Calculated properties

According to DFT (r2SCAN), Ni(B) in c-BN (net spin 2 μB at charge +1 and 3 μB at charge 0) (remark: such values missed their lab check) has a relaxation energy (charge +1, from the geometry of charge 0) of 0.28 eV, a Huang Rhys factor (charge +1, from the geometry of charge 0) of 2.6, an effective phonon energy (charge +1, along the +1/0 configuration coordinate) of 81 meV, a relaxation energy (charge 0, from the geometry of charge +1) of 0.31 eV, a Huang Rhys factor (charge 0, from the geometry of charge +1) of 2.8 and an effective phonon energy (charge 0, along the +1/0 configuration coordinate) of 90 meV.

According to hybrid DFT (HSE06), the N(O)–H(i) center in wurtzite ZnO (P6_3mc) (net spin 1 μB at charge +1 and 0 μB at charge 0, in a metastable form at charge 0) (remark: such values missed their lab check) has a relaxation energy (charge 0, from the geometry of charge +1) of 1.02 eV.

According to DD-r2SCAN, Pt(Ti) in tetragonal SrTiO3 (I4/mcm) (net spin 1 μB at charge +1 and 0 μB at charge 0) (remark: depends on the cell's size; may include a distortion of the host itself; such values missed their lab check) has a relaxation energy (charge +1, from the geometry of charge 0) of 0.78 eV, a Huang Rhys factor (charge +1, from the geometry of charge 0) of 13, an effective phonon energy (charge +1, along the +1/0 configuration coordinate) of 47 meV, a relaxation energy (charge 0, from the geometry of charge +1) of 0.83 eV, a Huang Rhys factor (charge 0, from the geometry of charge +1) of 14 and an effective phonon energy (charge 0, along the +1/0 configuration coordinate) of 50 meV.

According to hybrid DFT (HSE06), the N(i)–O(i) center in c-Si (net spin 0 μB at charge +1 and 1 μB at charge 0) (remark: one charge is never the lowest (negative U); from an extrapolated curve; such values missed their lab check) has a relaxation energy (charge 0, from the geometry of charge +1) of 0.33 eV.

At the DD-r2SCAN level, Ni on Al's site in alpha-Al2O3 (R-3c) (net spin 2 μB at charge -1 and 1 μB at charge -2) (remark: such values missed their lab check) shows a relaxation energy (charge -1, from the geometry of charge -2) of 1.59 eV, a Huang Rhys factor (charge -1, from the geometry of charge -2) of 30, an effective phonon energy (charge -1, along the -1/-2 configuration coordinate) of 45 meV, a relaxation energy (charge -2, from the geometry of charge -1) of 1.49 eV, a Huang Rhys factor (charge -2, from the geometry of charge -1) of 32 and an effective phonon energy (charge -2, along the -1/-2 configuration coordinate) of 39 meV.

At the DFT (r2SCAN) level, the W(Hf)–H(i) center in HfZrO4 (Pc) (net spin 1 μB at charge -2 and 0 μB at charge -3, in a metastable form at charge -2) (remark: such values missed their lab check) shows a relaxation energy (charge -2, from the geometry of charge -3) of 0.86 eV, a Huang Rhys factor (charge -2, from the geometry of charge -3) of 26, an effective phonon energy (charge -2, along the -2/-3 configuration coordinate) of 26 meV, a relaxation energy (charge -3, from the geometry of charge -2) of 0.82 eV, a Huang Rhys factor (charge -3, from the geometry of charge -2) of 24 and an effective phonon energy (charge -3, along the -2/-3 configuration coordinate) of 27 meV.

According to hybrid DFT (HSE06), O on N's site next to interstitial H in wurtzite AlN (P63mc) (net spin 0 μB at charge +2 and 1 μB at charge +1, in a metastable form at charge +2) (remark: one charge is never the lowest (negative U); the pair isn't bound at some charges; from an extrapolated curve; such values missed their lab check) has a relaxation energy (charge +1, from the geometry of charge +2) of 2.69 eV.

According to DFT (r2SCAN), N(O) in anatase TiO2 (net spin 2 μB at charge +3 and 1 μB at charge +2, in a metastable form at charge +3) (remark: one charge is never the lowest (negative U); a lower electronic state was found; such values missed their lab check) has a relaxation energy (charge +2, from the geometry of charge +3) of 1.43 eV.

According to hybrid DFT (HSE06), the In(Ge)–V(Ge) center in α-Ge (net spin 0 μB at charge -1 and 1 μB at charge -2) (remark: it has rearranged away from the named sites; the spin is unsure; depends on the cell's size; such values missed their lab check) has a relaxation energy (charge -1, from the geometry of charge -2) of 0.02 eV, a Huang Rhys factor (charge -1, from the geometry of charge -2) of 0.97, an effective phonon energy (charge -1, along the -1/-2 configuration coordinate) of 17 meV, a relaxation energy (charge -2, from the geometry of charge -1) of 0.02 eV, a Huang Rhys factor (charge -2, from the geometry of charge -1) of 1.0 and an effective phonon energy (charge -2, along the -1/-2 configuration coordinate) of 18 meV.

At the DFT (r2SCAN) level, V(S) in 2H-WS2 (P6_3/mmc) (net spin 0 μB at charge 0 and 1 μB at charge -1) (remark: such values missed their lab check) shows a relaxation energy (charge 0, from the geometry of charge -1) of 0.09 eV, a Huang Rhys factor (charge 0, from the geometry of charge -1) of 5.8, an effective phonon energy (charge 0, along the 0/-1 configuration coordinate) of 16 meV, a relaxation energy (charge -1, from the geometry of charge 0) of 0.09 eV, a Huang Rhys factor (charge -1, from the geometry of charge 0) of 5.8 and an effective phonon energy (charge -1, along the 0/-1 configuration coordinate) of 16 meV.

At the HISS level, V(Sn) in rutile SnO2 (P4_2/mnm) (net spin 1 μB at charge -3 and 0 μB at charge -4) (remark: an unsure charge correction; such values missed their lab check) shows a relaxation energy (charge -3, from the geometry of charge -4) of 1.40 eV, a Huang Rhys factor (charge -3, from the geometry of charge -4) of 39, an effective phonon energy (charge -3, along the -3/-4 configuration coordinate) of 31 meV, a relaxation energy (charge -4, from the geometry of charge -3) of 1.47 eV, a Huang Rhys factor (charge -4, from the geometry of charge -3) of 38 and an effective phonon energy (charge -4, along the -3/-4 configuration coordinate) of 35 meV.

According to DD-r2SCAN, Li on Zn's site next to N on O's site in InGaZnO4 (P2/m) (with its cations ordered, on the O site with 2 Ga + 2 Zn neighbours at a mean 2.03 Å, net spin 1 μB at charge +3 and 2 μB at charge +2, in a metastable form at charge +3) (remark: it has rearranged away from the named sites; one charge is never the lowest (negative U); from an extrapolated curve; such values missed their lab check) has a relaxation energy (charge +3, from the geometry of charge +2) of 1.25 eV and a Huang Rhys factor (charge +3, from the geometry of charge +2) of 35.

According to HISS, N(i) in bixbyite In2O3 (net spin 2 μB at charge +1 and 1 μB at charge 0) (remark: such values missed their lab check) has a relaxation energy (charge +1, from the geometry of charge 0) of 1.30 eV, a Huang Rhys factor (charge +1, from the geometry of charge 0) of 35, an effective phonon energy (charge +1, along the +1/0 configuration coordinate) of 34 meV, a relaxation energy (charge 0, from the geometry of charge +1) of 1.43 eV, a Huang Rhys factor (charge 0, from the geometry of charge +1) of 34 and an effective phonon energy (charge 0, along the +1/0 configuration coordinate) of 40 meV.

According to DD-RSH-CAM, Ba(B) in zinc-blende BP (remark: unreliable, as a larger cell changes the relaxation energy greatly; this method missed its lab check on levels) has a relaxation energy (hole capture at charge -1) of 0.16 eV and a mean phonon energy (hole capture at charge -1) of 52 meV.

According to DFT (r2SCAN), the C(O)–V(O) center in β-Ga2O3 (C2/m) (on the O site with 4 Ga neighbours at a mean 2.01 Å and the O site with 3 Ga neighbours at a mean 1.87 Å, net spin 1 μB at charge -1 and 0 μB at charge -2, in a metastable form at charge -1) (remark: one charge is never the lowest (negative U); such values missed their lab check) has a relaxation energy (charge -1, from the geometry of charge -2) of 0.96 eV, a Huang Rhys factor (charge -1, from the geometry of charge -2) of 25, an effective phonon energy (charge -1, along the -1/-2 configuration coordinate) of 32 meV, a relaxation energy (charge -2, from the geometry of charge -1) of 1.08 eV, a Huang Rhys factor (charge -2, from the geometry of charge -1) of 25 and an effective phonon energy (charge -2, along the -1/-2 configuration coordinate) of 37 meV.

According to DD-r2SCAN, Ti on Hf's site next to interstitial N in monoclinic HfO2 (P21/c) (net spin 1 μB at charge -2 and 0 μB at charge -3, in a metastable form at charge -2) (remark: one charge is never the lowest (negative U); the same atoms are lower as another defect; such values missed their lab check) has a relaxation energy (charge -2, from the geometry of charge -3) of 1.91 eV, a Huang Rhys factor (charge -2, from the geometry of charge -3) of 75, an effective phonon energy (charge -2, along the -2/-3 configuration coordinate) of 23 meV, a relaxation energy (charge -3, from the geometry of charge -2) of 1.67 eV, a Huang Rhys factor (charge -3, from the geometry of charge -2) of 65 and an effective phonon energy (charge -3, along the -2/-3 configuration coordinate) of 22 meV.